First-principles data

crystal  symmetry  system  theory  remark  result
Ni4In3Al3  P2/m  -2.4% uniaxial strain along [100]  PW91  -  average DOS within approximately ±0.2 eV of the Fermi level 0.318 states/eV per atom
L12 TaRh3  Pm-3m  -  GGA-PBE  -  average DOS within approximately ±0.2 eV of the Fermi level 0.558 states/eV per atom; mean Fermi velocity ⟨v_F⟩ 5.103 10⁵ m/s; modulus of rigidity (Hill average) 153.0 GPa; polycrystalline Young's modulus (Hill) 384.5 GPa; stiffness matrix element C11 412.2 GPa; stiffness matrix element C12 188.6 GPa
rhombohedral Hf2 N5 Ti2 V1  R-3m  [11-20] axis strained uniaxially by -3%  GGA-PBE  -  average DOS within approximately ±0.2 eV of the Fermi level 0.449 states/eV per atom; strain energy per atom 12.24 meV atom⁻¹; tension-positive uniaxial stress -12.75 GPa
hexagonal Al1 Pt2  P6_3/mmc  -  r²SCAN  -  average DOS within approximately ±0.2 eV of the Fermi level 0.293 states/eV per atom
delafossite PdCoO2  -  [11-20] axis strained uniaxially by +2.4%  GGA-PBEsol  doubtful  average DOS within approximately ±0.2 eV of the Fermi level 0.229 states/eV per atom
AuAl3  Fm-3m  on the lattice of AuGa3  PBE+D3(BJ)  doubtful  average DOS within approximately ±0.2 eV of the Fermi level 0.335 states/eV per atom
LaRu3SiSb  P-6m2  +0.8% uniaxial strain along [1-100]  GGA-PBEsol  -  average DOS within approximately ±0.2 eV of the Fermi level 0.812 states/eV per atom; strain energy per atom 0.530 meV atom⁻¹; tension-positive uniaxial stress 1.297 GPa
hexagonal Pb2 W1  P6_222  -  PW91  -  average DOS within approximately ±0.2 eV of the Fermi level 0.688 states/eV per atom
orthorhombic C1 N3 Nb2 Ti2  Pmmm  -  r²SCAN  -  average DOS within approximately ±0.2 eV of the Fermi level 0.386 states/eV per atom
orthorhombic V1 W1  Cmmm  -  r²SCAN  -  average DOS within approximately ±0.2 eV of the Fermi level 0.905 states/eV per atom; mean Fermi velocity ⟨v_F⟩ 4.887 10⁵ m/s
PdNi3Ge4  Pm  at 1.5 GPa  GGA-PBEsol  -  average DOS within approximately ±0.2 eV of the Fermi level 0.337 states/eV per atom
fcc Ir  -  -  PBE+SOC  -  average DOS within approximately ±0.2 eV of the Fermi level 0.958 states/eV per atom; mean Fermi velocity ⟨v_F⟩ 7.056 10⁵ m/s
hexagonal Ge1 In6 S1  P-6m2  1 GPa  GGA-PBE  -  average DOS within approximately ±0.2 eV of the Fermi level 0.423 states/eV per atom
monoclinic Ga1 Sb1 Se2 Te1  C2/m  (100) plane strained biaxially by +1%  LDA  -  average DOS within approximately ±0.2 eV of the Fermi level 0.296 states/eV per atom
orthorhombic B4 Mn1 V1  Pmmm  (100) plane strained biaxially by +2.4%  LDA  -  average DOS within approximately ±0.2 eV of the Fermi level 0.483 states/eV per atom; spin polarization near E_F 8.26 %; highest spin magnetic moment among all atomic sites 1.582 μB
tetragonal As2 Pd2 Sr1  P4/nmm  -  GGA-PBEsol  -  average DOS within approximately ±0.2 eV of the Fermi level 0.523 states/eV per atom